Crystal & Space group & Functional & Remark & Energy of mixing from SrAuP and SrAuAs in the Cmc21 structure [meV/atom] \\
\hline
orthorhombic ordered SrAuAs0.75P0.25 & Imm2 & DFT (r2SCAN) & doubtful: it includes the strain energy of another functional's geometry & 0.973 \\
orthorhombic ordered SrAuAs0.25P0.75 & Imm2 & hybrid DFT (HSE06) & doubtful: it includes the strain energy of another functional's geometry & 1.085 \\